Crystal & Symmetry & Method & Calculated bandgap [eV] & observed \\
\hline
Cs$_2$LiYBr$_6$ (CLYB) & Fm-3m & DD-r²SCANH with spin-orbit coupling & 6.69 & band gap = 5.7 eV \\
Ba$_3$Bi$_2$Si$_3$O$_{12}$ & P-1 & HSEsol & 4.33 & - \\
KFe$_2$Te$_3$ & P2$_1$/m & DFT-HSE06 & 1.42 & - \\
TlPF$_6$ (thallium hexafluorophosphate) & Pa-3 & evGW0 & 10.78 & - \\
K$_2$ZnI$_4$ (potassium tetraiodozincate) & Cmcm & r²SCAN+rVV10 & 3.54 & - \\
Ni2In-type rubidium sulfide & - & DD-RSH-CAM with spin-orbit coupling & 4.25 & - \\
BeMoN$_2$ & Pnnm & DFT-HSE06 & 1.63 & - \\
In4SbAs3 & P-43m & DFT-HSE06 & 0.21 & - \\